Simulation summary

We ran HSE06 on SrAlTaO₅ (C2/c) and found that its calculated E_g is 5.56 eV.
We ran Boltzmann equation in the hybrid HSE06 on Cu2In2Se3S (C2) and found that its relative coherence contribution to the lattice thermal conductivity at room temperature (HSE06) is 1.87 %, its highest-to-lowest directional ratio of lattice thermal conductivity κ_l at room temperature obtained by solving the BTE with HSE06 is 1.12, its lowest principal lattice thermal conductivity (LTC) at room temperature from an HSE06 phonon BTE calculation is 5.26 W/mK, its mean fractional phonon linewidth ⟨Γ/ω⟩ at room temperature from HSE06 is 3.1 % and its direction-averaged lattice thermal conductivity κ_lat at room temperature from the HSE06 phonon BTE is 5.52 W/mK.
When Zr₂Si (I4/mcm) is calculated with linear response in r2SCAN, the λ_ep (r2SCAN, with any SOC correction) is 0.23.
When chalcopyrite CdSiP₂ is calculated with optB86b-vdW, the mass density is 3.95 g/cm3 and the energy relative to competing phases is -82 meV atom⁻¹. Measurements on it find a density of 3.97 g/cm³ (298 K, pycnometry).
When LaSiO (P4/nmm) is calculated with r2SCAN, the heat of formation is -2.02 eV/atom.
When Mg₃Rh₄Sb (R3̄m) is calculated with r2SCAN, the bulk elastic modulus is 147 GPa.
We ran GW (G0W0 from r2SCAN) on Nb3Cl7 (Cmce) (start: r²SCAN) and found that its calculated E_g is 1.85 eV.
When Sc₂Pd₃Ga (112̄0) (P3̄m1) is calculated with r2SCAN, the workfunction is 3.87 eV.
We ran r2SCAN on V₂Si (Pnma) and found that its G is 116 GPa and its elastic modulus is 274 GPa.
When Y₂Cu₂O₅ (Pnma) is calculated with r2SCAN+U (remark: without scattering by spins), the κ_L along a at room temperature (BTE, r2SCAN+U) is 6.42 W/mK, the lattice thermal conductivity along the b axis at room temperature (BTE, r2SCAN+U) is 6.54 W/mK, the phonon thermal conductivity in the c direction at room temperature from the BTE with r2SCAN+U force constants is 6.59 W/mK, the maximum directional κ_L at room temperature from the r2SCAN+U phonon Boltzmann transport equation is 6.59 W/mK and the r2SCAN+U BTE mean phonon thermal conductivity at room temperature neglecting phonon-isotope scattering is 6.55 W/mK.
We ran r2SCAN on Zn5In2S8 (I-4m2) and found that its mass density is 4.17 g/cm3, its energy relative to competing phases is 27 meV atom⁻¹ and its cohesive energy of the solid is 3.25 eV/atom.
When CuV2O6 (P-1) is calculated with r2SCAN, the volume per atom is 12.3 A^3/atom.
We ran r2SCAN on Mg₃Hg₂Se₅ (I4̄m2) and found that its volume per atom is 27.6 A^3/atom.
We ran time-dependent r2SCAN on RhV2S4 (C2/m) and found that its energy of the dominant peak in the electron energy-loss spectrum from time-dependent DFT is 23.3 eV.
When MnPtAsO₆ (P3̄1c) is calculated with r2SCAN, the net magnetization is 0.44 μB per atom.
When CuCd₂AlTe₄ (I4̄2m) is calculated with strained cells' stresses (r2SCAN+rVV10), the longitudinal modulus used as AMSET input is 74 GPa.